{"formula": "orthorhombic LaScO3", "sg": "Pnma", "xc": "r²SCAN+rVV10", "remark": "doubtful: it includes the strain energy of another functional's geometry", "E − E(I4/mcm) [meV atom⁻¹]": -51.26}
{"formula": "thallium monoselenide", "sg": "Fm-3m, #225", "xc": "r2SCAN", "remark": "doubtful", "E − E(I4/mcm) [meV atom⁻¹]": 41.16}